Calculations on 211 MAX phase Ta₂AlC (r2SCAN-relaxed structure) with GGA-PBEsol yield a product ρλ of resistivity and mean free path (constant mean free path, along a) of 10.0 ×10⁻¹⁶ Ω m², a product ρλ of resistivity and mean free path (constant mean free path, along c) of 43.2 ×10⁻¹⁶ Ω m² and a product ρλ of resistivity and mean free path (constant mean free path, from the conductivity's mean over directions) of 13.5 ×10⁻¹⁶ Ω m².

Calculations on a Zn atom (bonded to 4 O; 3.58 Å from the defect) (the higher in coupling of 2 such) at interstitial H (charge -1; as H on metal; nearest metals Zn at 1.7 Å, Zn at 1.7 Å, Zn at 2.6 Å, Zn at 2.6 Å and Zn at 2.7 Å) in indium zinc oxide (amorphous, 1 In per 3 Zn) with r²SCAN (remark: such values missed their lab check; a learned potential made the glass; usually not the lowest form at this charge) yield a quadrupole coupling C_Q of ⁶⁷Zn of -14.4 MHz and a field-gradient asymmetry η of 0.56.

With r²SCAN+rVV10, we obtain for tetragonal (P42/nmc) Hf0.5Zr0.5O2 with Si on 3.12% of the cation sites (stress-free, one quasi-random Zr16Hf15SiO64 cell) a mean Bader charge of Si of 3.30 e, a mean Bader charge of Hf of 2.74 e, a mean Bader charge of Zr of 2.70 e and a mean Bader charge of O of -1.37 e.

With DD-r²SCAN, we obtain for an O vacancy adjacent to C substituting for O in sapphire (aluminium oxide) (most favourable atomic arrangement for each defect charge) (remark: not checked against measurements) a lowest principal value of the elastic dipole (positive if it expands the crystal) (charge 0) of 1.9 eV, a middle principal value of the elastic dipole (positive if it expands the crystal) (charge 0) of 19.0 eV and a highest principal value of the elastic dipole (positive if it expands the crystal) (charge 0) of 20.0 eV.

With HSE06 on r²SCAN+rVV10 geometries, we obtain for wz-AlN with a cation-site Lu concentration of 33.3% ((0001) film, -3% biaxial strain, one Al₃₂Lu₁₆N₄₈ SQS) (remark: this method missed its lab check) a calculated band gap (counting any defect levels) of 4.44 eV.

Calculations on an unsupported (100) film with a thickness of 0.72 nm, made of nickel monoaluminide (Pm3̄m) (5 atomic planes, Al termination on each side, ordered O adsorption on the top surface at 6.1 atoms nm⁻², [010] transport at 300 K) with r²SCAN (remark: not checked against measurements) yield a ballistic conductance per width (Fermi level shifted by -0.2 eV) of 7.40 G₀/nm, a ballistic conductance per width (Fermi level shifted by -0.1 eV) of 7.35 G₀/nm, a ballistic conductance per width (Fermi level shifted by +0.1 eV) of 8.34 G₀/nm and a ballistic conductance per width (Fermi level shifted by +0.2 eV) of 8.37 G₀/nm.

Calculations on an O atom (bonded to 1 In and 3 Zn; 2.56 Å from the defect) at interstitial H (charge -1; as a hydroxyl; nearest metals In at 2.4 Å, In at 2.5 Å, Zn at 2.6 Å, Zn at 2.8 Å and Ga at 3.1 Å) in a-InGaZnO₄ at a low density of 5.24 g/cm³ with r²SCAN (remark: such values missed their lab check; a learned potential made the glass; metals trap two of the electrons, and in HSE06 such forms are almost never as stable as charge +1; includes a lasting rearrangement of the glass; the sign means little, as η is near 1) yield a quadrupole coupling C_Q of ¹⁷O of 1.40 MHz and a field-gradient asymmetry η of 0.92.

Calculations on hydrolysis of the Si–O bond in the SiO₂ cluster model Si(OH)₃-OSiH₃ by H2O in aqueous solution (pure water, 3 explicit water molecules added, via the associative pathway) with PBE0-D3(BJ)/SMD//B3LYP-D4 (remark: this method missed its lab check) yield a Gibbs energy barrier at 25 °C (largest rise from the reactants or any minimum reached first) of 79.7 kJ/mol and a log10 of the Eyring rate per bond in s⁻¹ (25 °C, in pure water) of -1.2.

With harmonic transition-state theory on RPBE//rev-vdW-DF2, we obtain for the reaction Cu(cod)* → Cu(cyclo[CCH2CH2CHCHCH2CH2CH])* + H* on Al-terminated θ-CuAl2(001) (cod: 1,5-cyclooctadiene) a log10 of the forward rate constant in s⁻¹ (200 °C) of 1.9, a log10 of the forward rate constant in s⁻¹ (300 °C) of 4.0 and a log10 of the forward rate constant in s⁻¹ (400 °C) of 5.4.

Calculations on an N dangling bond (backed by two Al and one Ga) with added H near the interface of SiO2 on the polar faces of Al0.25Ga0.75N (1.0 Å into the Al0.25Ga0.75N from interface 2, the N face, (000-1), of Al0.25Ga0.75N against SiO2) with r²SCAN (remark: one site in one model; this method missed its lab check) yield a N-H bond length (charge state 0) of 1.027 Å, a harmonic N-H stretch wavenumber (charge state 0) of 3343 cm-1, an anharmonic N-H stretch wavenumber (charge state 0) of 3184 cm-1, a harmonic N-D stretch wavenumber (charge state 0) of 2443 cm-1 and an anharmonic N-D stretch wavenumber (charge state 0) of 2357 cm-1.

With r²SCAN + a Boltzmann size-effect model, we obtain for B2 osmium monosilicide ((001) single crystal, in-plane transport perpendicular to [100], fully diffuse surface scattering (p = 0)) (remark: not checked against measurements; its bulk resistivity comes from a calculation that missed its lab check) a thin-film resistivity at 295 K (5 nm thick) of 13.2 μΩ cm, a thin-film resistivity at 295 K (10 nm thick) of 9.21 μΩ cm and a thin-film resistivity at 295 K (20 nm thick) of 6.96 μΩ cm.

Calculations on interstitial As in Si2CN4 (Aea2) with G0W0 from r²SCAN + r²SCAN relaxation energies (remark: a lower state may be missing; an unsure finite-size correction; the carriers may be the host's own; a charge may not be stable; the host's gap may be too narrow; not converged with the cell's size; not checked against measurements) yield a transition level above valence band (-2/-3) of 5.63 eV.

With ωB97M-V//ωB97X-D3(BJ), we obtain for the dissociative (e,2e) reaction of gas-phase InBr₃ leading to neutral InBr₂ and the Br⁺ ion (remark: not checked against measurements) a thermochemical threshold energy at 0 K of 14.81 eV.

With HSE06 ΔSCF, we obtain for a Hf atom (bonded to 5 O at 1.94 to 2.12 Å; 0.5 Å into the amorphous SiO2 from the SiO2/HfO2 interface nearest the channel's lower face) in a stack of HfO₂ on Si(110) with an interfacial SiO₂ layer (remark: atoms' shifts narrowly missed their lab check; one small model of the interface; a final state kept from drawing electrons into an empty level; the frozen core made Hf's shifts 21% too large in test molecules; includes this model's interface dipole) a core-level Hf 4f binding-energy shift (relative to the mean line inside the amorphous HfO2) of -0.10 eV.

Calculations on ordinary In–O bond in the vicinity of the interface of amorphous HfO₂ on amorphous In₃GaZn₂O₈ (2.3 Å into the amorphous In3GaZn2O8 from interface 1, total charge 0, reaction: among the atoms of In-O + HF, a step that breaks O-H and forms O-H) with HISS + transition-state theory with a kT/h prefactor (remark: one path at one site in one model; a more direct path may be much lower; not checked against measurements) yield a log10 of the zero-point-corrected forward rate per second (at 125 °C) of -6.7, a log10 of the zero-point-corrected forward rate per second (at 400 °C) of 1.5, a log10 of the zero-point-corrected reverse rate per second (at 125 °C) of -0.6 and a log10 of the zero-point-corrected reverse rate per second (at 400 °C) of 5.1.

With r²SCAN+rVV10, we obtain for polar orthorhombic ZrO₂ with Ti substituting for 6.25% of the cations ((111) epitaxial film, biaxial strain of +2%, alloy modelled by one Zr₃₀Ti₂O₆₄ SQS, spatially uniform switching via a tetragonal structure) (remark: this method missed its lab check; real films switch at far lower fields) an intrinsic coercive field from the path's steepest slope (forward) of 8.1 MV/cm and an intrinsic coercive field from the path's steepest slope (backward) of 8.1 MV/cm.

Calculations on the gas-phase reaction Al(Me-amd)(C2H5)2 → AlH(Me-amd)(C2H5) + C2H4 (Me-amd: N,N'-dimethylacetamidinate) with transition-state theory on CCSD(T)//PBE0-D3(BJ) with Lindemann falloff (remark: the same calculation in ωB97M-V missed its lab check on main-group rates) yield a log10 of the rate constant in s⁻¹ (300 °C, in 100 Pa of N2) of -6.1.

Calculations on gaseous SiF3(NHMe) (name: trifluoro(methylamino)silane) with binary-encounter-Bethe (BEB) theory on Hartree-Fock orbitals with an ωB97M-V threshold (remark: not checked against measurements) yield a total electron-impact ionization cross section at 12 eV of 0.178 Å², a total electron-impact ionization cross section at 15 eV of 0.493 Å², a total electron-impact ionization cross section at 20 eV of 1.57 Å², a total electron-impact ionization cross section at 30 eV of 4.58 Å², a total electron-impact ionization cross section at 50 eV of 7.77 Å² and a total electron-impact ionization cross section at 70 eV of 8.99 Å².

Calculations on Nb at the Σ17 (530)[001] symmetric tilt grain boundary in bcc Mo (one solute atom per 0.87 nm²) with r²SCAN (remark: only its sign was checked against measurements) yield a Rice-Wang change in the work of separation per solute atom (negative if embrittling) (solute left where the cleavage finds it) of 0.07 eV and a change in the work of separation per area (solute left where the cleavage finds it) of 0.01 J/m².

With HSE, we obtain for a substitutional nitrogen impurity (N_O) in amorphous In-Ga-Zn-O of composition In:Ga:Zn = 4:2:3 (parent site O, CN = 3: Ga (1.80 Å), Zn (1.89 Å), In (2.14 Å)) (remark: a learned potential made the glass; not checked against measurements, and a related check on crystals missed; a single hole may be bound too weakly; one site in one model) a transition level below conduction band (+1/0) of 0.73 eV, a transition level below conduction band (0/-1) of 1.07 eV, a transition level above valence band (+1/0) of 1.51 eV and a transition level above valence band (0/-1) of 1.17 eV.

With ωB97M-V/C-PCM//B3LYP-D4, we obtain for the aqueous cleavage of the Si-Si bond of SiH2-SiH2 in the ring SiH2(SiH2)5 (a cluster model of amorphous silicon) by water (pure water, 3 explicit water molecules added, via the associative pathway) (remark: this method missed its lab check; the change with temperature is unreliable) a log10 of the Eyring rate per bond in s⁻¹ (80 °C, in pure water) of -9.9 and a log10 of the Eyring rate per bond in s⁻¹ (160 °C, in pure water) of -7.2.

Calculations on the elementary step SiH₂N(C(CH₃)(NCH₃))(CH₃)* → SiH₂* + Me-amd* over Si-terminated IrSi(011) in the b < a < c setting (Me-amd: N,N'-dimethylacetamidinate) with optB88-vdW//rev-vdW-DF2 (remark: the same calculation in rev-vdW-DF2 missed its lab check) yield an activation barrier from the adsorbed reactant of 0.62 eV.

With r²SCAN on r²SCAN+rVV10 geometries, we obtain for Sc in place of Hf at the 180° domain wall on (100) in polar orthorhombic (Pca21) HfO2 (with the tetragonal pattern kept and the polar layers in register, charge -1, defect at (0, 0, 0) of the non-polar parent's cell, one defect per 51 Å² of wall, wall moving with oxygen staying in its cation tetrahedron) (remark: not checked against measurements; the fixed cell favours places midway through a step; depends on the cell's width; uncorrected for its images' field, which can attract the wall) a barrier for the wall to step through the defect (easier direction) of 0.304 eV, a barrier for the wall to step through the defect (harder direction) of 0.307 eV, a highest overall climb for the wall to pass the defect (easier direction) of 0.334 eV and a highest overall climb for the wall to pass the defect (harder direction) of 0.336 eV.

With r²SCAN+rVV10, we obtain for a substrate-free HfO₂ film with a thickness of 6 cation layers, cut parallel to the (001) plane of the polar Pca21 crystal (polar axis along c, 1×2 supercell (52 Å²) with 2 OH⁻ adsorbed on the positive surface and 2 H⁺ on the negative surface, 2 Sm substituting for Hf and 1 oxygen vacancy, dopants in the outermost cation layer of the positive polar surface) (remark: not checked against measurements; includes a lasting rearrangement of the host) a solution energy (taking up bixbyite Sm2O3 and giving off monoclinic HfO2) of -0.571 eV per Sm.